Calculated properties

Within r2SCAN, Al3B3N3PSb2 in P31m is found to have an energy of formation of -0.48 eV per atom.
Within MS-PBEl, GeNaSb in P6_3mc (remark: doubtful: it includes the strain energy of another functional's geometry) is found to have an energy of formation of -0.19 eV per atom.
Within PET-OMat-S (machine-learned potential), NiAgCu2In2 intermetallic in P3m1 is found to have an energy of formation of 0.01 eV per atom.
the cesium potassium indium bromide CsK2InBr4 in I4/mmm was studied in PET-OMAD-S (machine-learned potential), where its energy of formation equals -1.54 eV per atom.
Cu2Al2S2TeSe in Pm was studied in PET-MAD-S 1.6 (machine-learned potential), where its energy of formation equals -0.71 eV per atom.
Within PET-MAD-S 1.6 (machine-learned potential), the yttrium aluminum sulfide Y3Al2S6 in C2/m is found to have an energy of formation of -1.72 eV per atom.
ordered MgSe0.5Te0.5 in I-42d was studied in r2SCAN, where its energy of formation equals -1.25 eV per atom.
the zirconium vanadium antimonide ZrVSb in I4/mmm was studied in BLYP (remark: doubtful: it includes the strain energy of another functional's geometry), where its energy of formation equals -0.26 eV per atom.
Within SevenNet-0 (machine-learned potential), Ta7Mo intermetallic in I4/mmm is found to have an energy of formation of -0.08 eV per atom.
Within optB88-vdW, ordered Hf0.25Ti0.75Zr2N in C2/m (remark: doubtful: it includes the strain energy of another functional's geometry) is found to have an energy of formation of -1.11 eV per atom.
Within HSE06, Fe6Pd3PtNi4 intermetallic in P1 (remark: doubtful: it includes the strain energy of another functional's geometry) is found to have an energy of formation of -0.20 eV per atom.
the gold niobium sulfide AuNbS3 in P2_1/m was studied in r2SCAN+D3(BJ), where its energy of formation equals -0.78 eV per atom.
Within PBEsol, Au2AgCuIn intermetallic in R3m is found to have an energy of formation of 0.07 eV per atom.
Within PBEsol, MgY3Ir3Zn2 intermetallic in Amm2 is found to have an energy of formation of -0.63 eV per atom.
Within r2SCAN+rVV10, ScPtNiSn intermetallic in F-43m is found to have an energy of formation of -0.76 eV per atom.
ordered Sr0.5Ca0.5TiO3 in I-42m was studied in PBEsol, where its energy of formation equals -3.22 eV per atom.
Within HSE06, Ag2CuSbTe4 in I-42m (remark: doubtful: it includes the strain energy of another functional's geometry) is found to have an energy of formation of -0.10 eV per atom.
Within r2SCAN, Ga3In4SeTe6 in P-1 is found to have an energy of formation of -0.33 eV per atom.
BrCl3Nb in C2/m was studied in LDA (remark: doubtful: it includes the strain energy of another functional's geometry), where its energy of formation equals -1.45 eV per atom.
Within PET-OMAD-S (machine-learned potential), CuGa4Al intermetallic in I4/mcm is found to have an energy of formation of -0.05 eV per atom.
Within MACE-MPA-0 (machine-learned potential), Sc3Pt2Ga3 intermetallic in P-62m is found to have an energy of formation of -0.91 eV per atom.
ordered HfPt6Al0.5Ga0.5 in I4/mmm was studied in HSE06, where its energy of formation equals -1.01 eV per atom.
Within vdW-DF2, CdZn2Te3 in Imm2 (remark: doubtful: it includes the strain energy of another functional's geometry) is found to have an energy of formation of -0.45 eV per atom.
Within PET-OMat-S (machine-learned potential), the copper silver antimonide Cu3AgSb4 in Cm is found to have an energy of formation of 0.13 eV per atom.
the barium nickel germanide BaNiGe in P4/nmm was studied in PET-OMat-S (machine-learned potential), where its energy of formation equals -0.45 eV per atom.
Ag4As3SbSe8 in R-3m was studied in PBEsol, where its energy of formation equals -0.10 eV per atom.
Within mBEEF, La2Ti2SiO9 in C2/m (remark: doubtful: it includes the strain energy of another functional's geometry) is found to have an energy of formation of -3.56 eV per atom.
the titanium molybdenum nitride Ti2Mo2N3 in I4/mmm was studied in vdW-DF3-opt1 (remark: doubtful: it includes the strain energy of another functional's geometry), where its energy of formation equals -1.33 eV per atom.
Within r2SCAN+D3(BJ), F2O6P2Zr in P-3m1 is found to have an energy of formation of -3.01 eV per atom.
Ni2In5Au3Ag2 intermetallic in Imm2 was studied in PBEsol, where its energy of formation equals -0.07 eV per atom.
Within HSE06, the magnesium manganese copper sulfide MgMnCu2S4 in I-42m (remark: doubtful: it includes the strain energy of another functional's geometry) is found to have an energy of formation of -0.68 eV per atom.
Within HSE06, CHfN6Ti6 in R3m is found to have an energy of formation of -1.70 eV per atom.